First-principles data

| formula | space group | functional | result | measured |
|---|---|---|---|---|
| hexagonal Mn₂FeBe₃ | #194 | r2SCAN | mass per unit volume 5.36 g/cm³; cohesive energy (E_coh) 3.84 eV per atom; total DOS at the Fermi energy 0.425 per eV per atom | - |
| tetragonal Mn₄CuGa₃ | #139 | r2SCAN | mass per unit volume 7.21 g/cm³; energy above the lowest-energy combination of other phases 49 meV/atom; cohesive energy (E_coh) 3.33 eV per atom; total DOS at the Fermi energy 0.83 per eV per atom | - |
| hexagonal V₂Ru₂C | #194 | r2SCAN | mass per unit volume 8.87 g/cm³; cohesive energy (E_coh) 6.03 eV per atom; total DOS at the Fermi energy 0.68 per eV per atom | - |
| Mn3Ru3BAs2 | P-62m | r2SCAN | mass per unit volume 8.84 g/cm³; energy above the lowest-energy combination of other phases 250 meV/atom; cohesive energy (E_coh) 4.64 eV per atom; total DOS at the Fermi energy 0.64 per eV per atom | - |
| cubic Co₂TaAl | #225 | r2SCAN | mass per unit volume 10.42 g/cm³; energy above the lowest-energy combination of other phases -102 meV/atom; cohesive energy (E_coh) 5.75 eV per atom; total DOS at the Fermi energy 0.19 per eV per atom | - |
| tetragonal Cs₂BaI₄ | #122 | r2SCAN | mass per unit volume 4.44 g/cm³; energy above the lowest-energy combination of other phases 16 meV/atom; cohesive energy (E_coh) 3.11 eV per atom | Cs2BaI4 (phase not stated): density = 4.5 g/cm³ (Eu-doped) |
| tetragonal LaAl₃B | #107 | PBE | mass per unit volume 4.36 g/cm³; energy above the lowest-energy combination of other phases 213 meV/atom; cohesive energy (E_coh) 4.38 eV per atom; total DOS at the Fermi energy 0.52 per eV per atom | - |
| trigonal ScCu₂C₂ | #164 | r2SCAN | mass per unit volume 6.00 g/cm³; energy above the lowest-energy combination of other phases 526 meV/atom; cohesive energy (E_coh) 5.14 eV per atom; total DOS at the Fermi energy 0.75 per eV per atom | - |
| rhombohedral CdPdCl₆ | #146 | r2SCAN | mass per unit volume 3.44 g/cm³; energy above the lowest-energy combination of other phases -36 meV/atom; cohesive energy (E_coh) 2.48 eV per atom | - |
| monoclinic SiH₃ | #14 | r2SCAN+D3 | mass per unit volume 0.99 g/cm³; energy above the lowest-energy combination of other phases 25 meV/atom | - |
| Pb3OF4 | C2 | PBE | mass per unit volume 7.15 g/cm³; energy above the lowest-energy combination of other phases 30 meV/atom; cohesive energy (E_coh) 4.10 eV per atom | - |
| trigonal HfTa₂V₆ | #164 | PBE | mass per unit volume 10.07 g/cm³; energy above the lowest-energy combination of other phases 21 meV/atom; cohesive energy (E_coh) 6.16 eV per atom; total DOS at the Fermi energy 2.14 per eV per atom | - |